Calculated properties

DFT-r2SCAN gives Mg4Pd2PtAu [R-3m] an interband contribution to ε<sub>2</sub> at 3 eV of 6.8 and an interband contribution to ε<sub>2</sub> at 5 eV of 3.3.
DFT-r2SCAN predicts that NbFe<sub>2</sub>Pt [No. 123] has an interband contribution to ε<sub>2</sub> at 0.5 eV of 35, an interband contribution to ε<sub>2</sub> at 0.75 eV of 32, an interband contribution to ε<sub>2</sub> at 1 eV of 29, an interband contribution to ε<sub>2</sub> at 1.25 eV of 25, an interband contribution to ε<sub>2</sub> at 1.5 eV of 29 and an interband contribution to ε<sub>2</sub> at 2 eV of 40.
DFT-r2SCAN predicts that Nb<sub>2</sub>Ni<sub>3</sub>Al [No. 194] has an interband contribution to ε<sub>2</sub> at 3 eV of 17 and an interband contribution to ε<sub>2</sub> at 5 eV of 7.5.
DFT-r2SCAN predicts that ScZrAl [No. 107] has an interband contribution to ε<sub>2</sub> at 0.5 eV of 49, an interband contribution to ε<sub>2</sub> at 0.75 eV of 45, an interband contribution to ε<sub>2</sub> at 1 eV of 39, an interband contribution to ε<sub>2</sub> at 1.25 eV of 31, an interband contribution to ε<sub>2</sub> at 1.5 eV of 28 and an interband contribution to ε<sub>2</sub> at 2 eV of 19.
DFT-r2SCAN predicts that Pd4Cu5 [Immm] has an interband contribution to ε<sub>2</sub> at 0.5 eV of 49, an interband contribution to ε<sub>2</sub> at 0.75 eV of 36, an interband contribution to ε<sub>2</sub> at 1 eV of 31, an interband contribution to ε<sub>2</sub> at 1.25 eV of 26, an interband contribution to ε<sub>2</sub> at 1.5 eV of 22 and an interband contribution to ε<sub>2</sub> at 2 eV of 15.
DFT-r2SCAN gives CaFe2Al2B [P4/mmm] an interband contribution to ε<sub>2</sub> at 3 eV of 10 and an interband contribution to ε<sub>2</sub> at 5 eV of 7.4.
r2SCAN+rVV10 predicts that Sr<sub>4</sub>P [No. 221] has an interband contribution to ε<sub>2</sub> at 3 eV of 4.8 and an interband contribution to ε<sub>2</sub> at 5 eV of 2.0.
DFT-r2SCAN predicts that EuRh<sub>2</sub> [No. 227] has an interband contribution to ε<sub>2</sub> at 3 eV of 12 and an interband contribution to ε<sub>2</sub> at 5 eV of 7.7.